With GW (G₀W₀@PBE), we obtain for ordered Zr0.5Ti0.5CoSb in P-4m2, #115 a computed smallest direct gap of 1.627 eV.
Calculations on ordered NbW0.5Mo0.5Si4 in Cmm2, #35 with r2SCAN meta-GGA yield a density of states within about 0.4 eV of the Fermi level of 0.254 states/eV per atom.
Calculations on AgCoSi2 in Pmn21, #31 (at 3 GPa) with vdW-DF-C09 yield a computed band gap of 0.0 eV.
With DFT-LDA, we obtain for RuGe in Pm-3m, #221 (on the lattice of RuSi) a shear modulus (Hill average) of 129.0 GPa, a Young's modulus (Hill average) of 346.8 GPa, an elastic constant C11 of 628.1 GPa, an elastic constant C12 of 242.3 GPa, an elastic constant C44 of 98.00 GPa and a Poisson's ratio (Hill average) of 0.344.